Computed values

* F on N's site with added H near the interface of Si3N4 on the polar faces of GaN, 6.1 Å into the GaN from its (0001) gallium-face interface with Si3N4 (interface 1): HSE06 (remark: one site in one model; this method missed its lab check) transition level above valence band of GaN (+3/+1) 1.68 eV
* vacant Ga site near the interface of pseudomorphic Al0.25Ga0.75N on GaN(0001), d = 1.0 Å into Al0.25Ga0.75N from interface 2, (000-1) N-face of GaN abutting Al0.25Ga0.75N, NN: 4 N: r2SCAN (remark: one site in one model; one charge is only metastable; the defect moves or rebonds away from this site; a broken-symmetry spin state; the same calculation in HSE06 missed its lab check) transition level above valence band of GaN (+2/+1) -0.36 eV
* Fe on Ga's site with added H near the interface of SiO2 on the polar faces of GaN, 3.2 Å into the GaN from its (0001) gallium-face interface with SiO2 (interface 1): r2SCAN (remark: one site in one model; one charge is only metastable; its depth differs with its charge; not checked against measurements) transition level above valence band of GaN (0/-1) 2.57 eV